Computed values

## NaBC6H3F5 in P21, monoclinic
r2SCAN+rVV10 shifted to the HSE06 gap results
E_onset (direct absorption, α = 1/μm): 5.61 eV
calculated onset energy in excess of the band gap Eg: 0.62 eV
E_onset (direct absorption, α = 10/μm): 5.68 eV
coefficient of direct absorption for 589 nm light: 0.00 per μm
ideal solar cell efficiency for a 0.5 μm thick absorber with direct absorption only: 0.0 %

## AgZnAsS3 in Cc, monoclinic
r2SCAN shifted to the HSE06 gap results
E_onset (direct absorption, α = 1/μm): 3.19 eV
calculated onset energy in excess of the band gap Eg: 0.30 eV
E_onset (direct absorption, α = 10/μm): 3.27 eV
coefficient of direct absorption for 589 nm light: 0.00 per μm
ideal solar cell efficiency for a 0.5 μm thick absorber with direct absorption only: 2.6 %

## AgW2O2F9 in P2/c, monoclinic
r2SCAN+rVV10 shifted to the HSE06 gap results
E_onset (direct absorption, α = 1/μm): 4.87 eV
calculated onset energy in excess of the band gap Eg: 0.06 eV
E_onset (direct absorption, α = 10/μm): 4.93 eV
coefficient of direct absorption for 589 nm light: 0.00 per μm
ideal solar cell efficiency for a 0.5 μm thick absorber with direct absorption only: 0.0 %

## FeCm2SbO7 in Imma, orthorhombic
r2SCAN+U shifted to the HSE06 gap results
E_onset (direct absorption, α = 1/μm): 3.54 eV
calculated onset energy in excess of the band gap Eg: 0.36 eV
E_onset (direct absorption, α = 10/μm): 4.20 eV
coefficient of direct absorption for 589 nm light: 0.00 per μm
ideal solar cell efficiency for a 0.5 μm thick absorber with direct absorption only: 1.0 %

## CsRbGeOSe2 in P-1, triclinic
r2SCAN+rVV10 shifted to the HSE06 gap results
E_onset (direct absorption, α = 1/μm): 3.57 eV
calculated onset energy in excess of the band gap Eg: 0.25 eV
E_onset (direct absorption, α = 10/μm): 4.05 eV
coefficient of direct absorption for 589 nm light: 0.00 per μm
ideal solar cell efficiency for a 0.5 μm thick absorber with direct absorption only: 0.9 %

## C26H39Cl2DyN2O4 in C2, monoclinic
r2SCAN+rVV10 shifted to the HSE06 gap results
remark: 4f levels left out
E_onset (direct absorption, α = 1/μm): 4.44 eV
calculated onset energy in excess of the band gap Eg: 0.42 eV
E_onset (direct absorption, α = 10/μm): 4.50 eV
coefficient of direct absorption for 589 nm light: 0.00 per μm
ideal solar cell efficiency for a 0.5 μm thick absorber with direct absorption only: 0.0 %

## C5H5O3N in P-1, triclinic
r2SCAN+rVV10 shifted to the HSE06 gap results
E_onset (direct absorption, α = 1/μm): 4.70 eV
calculated onset energy in excess of the band gap Eg: 0.14 eV
E_onset (direct absorption, α = 10/μm): 4.75 eV
coefficient of direct absorption for 589 nm light: 0.00 per μm
ideal solar cell efficiency for a 0.5 μm thick absorber with direct absorption only: 0.0 %

## PbReO4F in C2/m
r2SCAN+rVV10 shifted to the HSE06 gap results
E_onset (direct absorption, α = 1/μm): 4.49 eV
calculated onset energy in excess of the band gap Eg: 0.21 eV
E_onset (direct absorption, α = 10/μm): 4.62 eV
coefficient of direct absorption for 589 nm light: 0.00 per μm
ideal solar cell efficiency for a 0.5 μm thick absorber with direct absorption only: 0.0 %

## C6H16I4N2Pb in P21/c, monoclinic
r2SCAN+rVV10 shifted to the HSE06 gap results
E_onset (direct absorption, α = 1/μm): 2.90 eV
calculated onset energy in excess of the band gap Eg: 0.00 eV
E_onset (direct absorption, α = 10/μm): 3.36 eV
coefficient of direct absorption for 589 nm light: 0.00 per μm
ideal solar cell efficiency for a 0.5 μm thick absorber with direct absorption only: 5.8 %

## Tl3CeF7 in Cm
r2SCAN shifted to the HSE06 gap results
E_onset (direct absorption, α = 1/μm): 2.96 eV
calculated onset energy in excess of the band gap Eg: 0.03 eV
E_onset (direct absorption, α = 10/μm): 3.14 eV
coefficient of direct absorption for 589 nm light: 0.00 per μm
ideal solar cell efficiency for a 0.5 μm thick absorber with direct absorption only: 5.0 %

## SrBe2F6 in C2/c, monoclinic
r2SCAN shifted to the HSE06 gap results
E_onset (direct absorption, α = 1/μm): 9.88 eV
calculated onset energy in excess of the band gap Eg: 0.23 eV
E_onset (direct absorption, α = 10/μm): 10.97 eV
coefficient of direct absorption for 589 nm light: 0.00 per μm
ideal solar cell efficiency for a 0.5 μm thick absorber with direct absorption only: 0.0 %

## LiCaPaF8 in I-4, tetragonal
r2SCAN shifted to the HSE06 gap results
E_onset (direct absorption, α = 1/μm): 6.51 eV
calculated onset energy in excess of the band gap Eg: 0.01 eV
E_onset (direct absorption, α = 10/μm): 6.74 eV
coefficient of direct absorption for 589 nm light: 0.00 per μm
ideal solar cell efficiency for a 0.5 μm thick absorber with direct absorption only: 0.0 %